According to G0W0+BSE, monoclinic C$_{10}$H$_8$N$_2$ [P2$_1$/c, no. 14] has a binding energy E$_b$ of the lowest-energy direct exciton of 1.361 eV, an energy of the lowest optically active exciton of 4.187 eV and a RI at 589 nm (incl. excitons) of 1.762.
According to LDA, orthorhombic C$_3$H$_3$IO$_2$ [Cmce, no. 64] (at p = 2 GPa) has a calculated E$_g$ of 2.2 eV.
At the GGA-PBEsol level, monoclinic Ba$_2$Au$_2$Sn [C2/c, no. 15] shows a bulk modulus K of 47 GPa.
According to HSE, tetragonal SnZnSe$_2$ [I$\bar{4}$2d, no. 122] has a calculated E$_g$ of 1.1 eV.
At the LDA level, NbCo4Mo [C2/m] shows a density of states within about 0.2 eV of the Fermi energy of 1.486 states/eV per atom, a near-E$_F$ spin polarization of -35.85 % and a maximum spin magnetic moment on a single atom of 0.625 Bohr magnetons.
At the GGA-PBEsol level, hexagonal Hf$_3$RhMn$_2$Al$_3$ [P$\bar{6}$2m, no. 189] (remark: without LO-TO splitting) shows a highest phonon wavenumber at q = 0 (without LO–TO splitting) of 350 cm-1.
According to WC, Rb4K8SbAsBi2 [Imm2] (remark: doubtful: so small a gap may close between the k-points) has a calculated E$_g$ of 0.0 eV.
At the r2SCAN-L level, tetragonal TiTaRu$_2$Al$_4$ [P4mm, no. 99] shows a cell volume per atom of 16 Å3/atom.
According to r2SCAN+D3(BJ), monoclinic W$_2$ReSSe$_5$ [Cm, no. 8] has a density of states within about 0.2 eV of the Fermi energy of 0.429 states/eV per atom.
At the BEEF-vdW level, rhombohedral Sc$_2$AsTe [R$\bar{3}$m, no. 166] shows a cell volume per atom of 23 Å3/atom.
At the EV93 level, rhombohedral Mg$_2$AgO$_6$Br [R3, no. 146] shows an optical reflectivity at a wavelength of 589 nm of 25.62 %, a real refractive index (589 nm) of 2.505, a k (589 nm) of 1.089, a real refractive index (193 nm) of 0.939 and a k (193 nm) of 1.631.
At the PET-OMat-S (machine-learned potential) level, tetragonal NdCuCoP$_2$ [I$\bar{4}$m2, no. 119] shows a second-order elastic constant C$_{44}$ of 81.93 GPa, a VRH Poisson's ratio of 0.253, a longitudinal acoustic velocity (polycrystalline average) of 5.240 km/s, a transverse sound velocity v$_t$ of the polycrystalline aggregate of 3.014 km/s and a Debye temperature Θ$_D$ from the average sound velocity of 401.8 K.